Computed values

Within r2SCAN+rVV10//rev-vdW-DF2, solid Cu(hfac)2(C5H6N2) (C5H6N2 has SMILES Cc1ccncn1) (molecular crystal, space group I41/a, 8 formula units per primitive cell) (remark: the same calculation in rev-vdW-DF2 missed its lab check on differences between like compounds) is found to have a static sublimation energy (no vibrations) of 172.2 kJ/mol and a sublimation enthalpy at 298 K (estimated as the static energy minus 2RT) of 167.3 kJ/mol.
The Ca_{Al}-v_{Al} complex in α-alumina (R-3c, #167) (charge -3, spin 1/2, about C1 symmetry, nucleus: Al with 6 O at 1.82 to 1.97 Å, 3.86 Å from the atom with the most spin) was studied in DD-PBE0 on HSE06 geometries, where its net spin on the atom (in its Voronoi cell) equals 0.011 electrons.
The etch step *NH + HBr(g) → Br (held as an anion, near the surface but with no covalent bond to it) + *NH-H (HBr splitting its H-Br bond) on AlN(10-10) surface with one OH on every surface Al atom and one H on every surface N atom (0.93 nm² cell) was studied in rev-vdW-DF2//r2SCAN+rVV10 (remark: not checked against measurements; other bonds change too; the surface is metastable, as it has a lower form), where its reaction energy (from the separated reactants to the product) equals -0.84 eV.
Bi on Zr's site in monoclinic ZrO2 (P21/c) (net spin 1 μB at charge 0 and 0 μB at charge -1) was studied in HISS (remark: one charge is never the lowest (negative U); the host also self-traps holes; such values missed their lab check), where its vertical emission energy if radiative (hole capture at charge -1) equals 1.35 eV and its vertical photoionization energy (hole release from charge 0) equals 3.40 eV.
the reaction Al(CH3)* → Al* + CH3* on Al/Rh-terminated RhAl(110) precovered with 5.9 Al(CH3) per nm² (1.01 nm² cell) was studied in rev-vdW-DF2 (remark: this method puts whole depositions too far uphill; the layer rearranges into a higher form than its reference, and a lower one may exist), where its reaction energy (each species adsorbed separately) equals 1.69 eV.
H transfer from adsorbed NH3 to the surface, leaving adsorbed NH2, on Ir(211) already bearing 1.6 MeCp ligands per square nanometer (1.82 nm² cell) was studied in r2SCAN+rVV10//rev-vdW-DF2 (remark: not checked against measurements), where its reaction energy (each species adsorbed separately) equals -0.80 eV.
the reaction AlH(CH3)2* → AlH(CH3)* + CH3* on Al-terminated RuAl(100) precovered with 1.9 dmbd per nm² (1.61 nm² cell, dmbd: 2,3-dimethylbutadiene) was studied in optB88-vdW//rev-vdW-DF2 (remark: the same calculation in rev-vdW-DF2 missed its lab check on clean surfaces' barriers; the clean surface's cell may differ in width), where its energy of the transition state less that on the clean surface, both relative to the gas equals 0.38 eV.
an O vacancy near the interface of SiO2 on the polar faces of 4H-SiC (model 3) (5.6 Å into the amorphous SiO2 from interface 1, the Si face, (0001), of 4H-SiC against SiO2, total charge 0, reaction: Si-Si + H2 → Si-H + H-Si) was studied in DFT (r2SCAN) (remark: one path at one site in one model; may include a change elsewhere in the stack; not checked against measurements), where its forward barrier equals 1.93 eV, its reverse barrier equals 3.33 eV and its reaction energy (final less initial state) equals -1.40 eV.